DFT results

At the DFT-HSE06 level, TiIr3Ga2 [P4/mmm, tetragonal] (at 5 GPa) shows a calculated energy gap of 0.00 eV.
At the HISS level, HgCr2O4 [I41/amd] (-3% biaxial strain in the (100) plane) shows a calculated energy gap of 3.63 eV.
According to TPSS, In3Al2P3As2 [R3m, rhombohedral] ((0001) in-plane biaxial strain of -3.6%) has a calculated energy gap of 0.68 eV.
According to DFT (LDA), CuS2C2O6Cl6 [P-1] has a calculated energy gap of 0.00 eV.
At the HSE03 level, Pr2Ru2Al2C [C2/m] shows a calculated energy gap of 0.00 eV.
At the MS-PBEl level, MgIrAgIn [P-42m] shows a calculated energy gap of 0.00 eV.
According to r2SCAN+D3(BJ), yttrium oxyiodide (YOI) [R-3m, rhombohedral] has a calculated energy gap of 2.53 eV.
At the DFT-HSE06 level, BaNiCu2 [R3m, rhombohedral] ((0001) in-plane biaxial strain of +2%) shows a calculated energy gap of 0.00 eV.
According to DFT (LDA), BaZrNi2Sb2 [R3m] has a calculated energy gap of 0.00 eV.
At the DFT-HSE06 level, HgGa2O2Se2 [P1] shows a calculated energy gap of 1.37 eV.
According to DFT-HSE06, OsIn2 [Fddd, orthorhombic] has a calculated energy gap of 0.51 eV.
According to DFT-r2SCAN, HfZrI4Cl2 [C2, monoclinic] ((001) in-plane biaxial strain of +2%) (remark: doubtful: the gap is so narrow that the bands may be crossed or inverted) has a calculated energy gap of 0.04 eV.
At the M06-HF level, CH4N2O [Pnma, orthorhombic] (at 2 GPa) shows a calculated energy gap of 12.89 eV.
According to DFT (LDA), C10H24P2O4 [C2/m, monoclinic] has a calculated energy gap of 3.23 eV.
According to r2SCANh, C12Cl8N4S2 [C2/m] (remark: doubtful) has a calculated energy gap of 0.82 eV.
At the SCAN+rVV10 level, CoNi4Cu4In3 [P3m1] (at 3 GPa) shows a calculated energy gap of 0.00 eV.